Simulation summary

transition-state theory on HSE06-D3(BJ)//r²SCAN+rVV10 predicts that the reaction O-H* + HfCpCl3 → O-Hf(C5H5)Cl2* + HCl (HfCpCl3 = trichloro(cyclopentadienyl)hafnium) at a full inhibitor layer of acetic acid (bound by AcOH + OH* → C2H3O2* + H2O; 6.7 per nm²), less one molecule per cell, on amorphous HfO2 with 6.7 OH per nm² (1.19 nm² cell, gas at 10 Pa) (remark: not checked against measurements; a surface atom is drawn up, over an unknown barrier; from a constrained structure, not a true saddle; one patch of a glass that a learned potential made; with estimated vibrations) has a log10(r_net / s⁻¹) per site at 150 °C, competing reactions neglected of -18.3, a log10(r_net / s⁻¹) per site at 250 °C, competing reactions neglected of -14.5 and a log10(r_net / s⁻¹) per site at 350 °C, competing reactions neglected of -12.6.